Calculated properties

crystal, symmetry, theory, result
rubidium potassium thallium iodide RbKTl₂I₄, No. 10, r2SCAN+rVV10, valence-band separation Ev1 − Ev2 0.10 eV
Bi3SbTe6, P21/m, HSE, calculated minimum direct band gap 1.00 eV; calculated electronic band gap Eg with SOC included 0.51 eV; calculated SOC-corrected minimum direct gap 0.51 eV